TmZr3 [P6_3/mmc] | r2SCAN meta-GGA | compression modulus: 80 GPa
SrCu2Ga3 [P6/mmm] | r2SCAN meta-GGA | compression modulus: 80 GPa
Sc3CuO [Pm-3m] | r2SCAN+rVV10 | compression modulus: 114 GPa
CuTi7(CO3)16 [P-1] | r2SCAN meta-GGA | compression modulus: 37 GPa
Np2Ir3Ge [P6_3/mmc] | r2SCAN meta-GGA | compression modulus: 181 GPa
Zn7Ni8CrO16 [C2/m] | r2SCAN+U | compression modulus: 198 GPa
Mg3Rh3Ga [Cmmm] | DFT-LDA | compression modulus: 116 GPa
Fe2Co3Ge [Immm] | r2SCAN meta-GGA | compression modulus: 202 GPa
caesium tellurate (Cs2TeO4) [Pnma] | r2SCAN+rVV10 | compression modulus: 25 GPa
CdAl4P4Se [R3m] | r2SCAN+rVV10 | compression modulus: 83 GPa
MgZr3N4 [Pm-3m] | r2SCAN meta-GGA | compression modulus: 244 GPa
Ba2Hf7O16 [R-3] | r2SCAN meta-GGA | compression modulus: 197 GPa
Y2Cu2Sn [P4/mbm] | r2SCAN meta-GGA | compression modulus: 80 GPa
Mn2FeSi [F-43m] | r2SCAN meta-GGA | compression modulus: 136 GPa
Sr3In4Pb [Cmcm] | r2SCAN+rVV10 | compression modulus: 39 GPa
TaV5C6 [C2/m] | r2SCAN meta-GGA | compression modulus: 304 GPa
rutile iridium dioxide | DFT (PBEsol) | compression modulus: 299 GPa
Nd2CuSnO6 [P2_1/m] | r2SCAN meta-GGA | compression modulus: 159 GPa
RbSmO2 [R-3m] | r2SCAN meta-GGA | compression modulus: 82 GPa
Li6Ca3Sn5 [Immm] | r2SCAN meta-GGA | compression modulus: 33 GPa
Ag2CdGeTe2Se2 [C2] | r2SCAN meta-GGA | compression modulus: 45 GPa
CuInW2O8 [C2/c] | r2SCAN meta-GGA | compression modulus: 137 GPa
h-yttrium indate | r2SCAN meta-GGA | compression modulus: 158 GPa
In3PTe3 [Pmn2_1] | r2SCAN meta-GGA | compression modulus: 31 GPa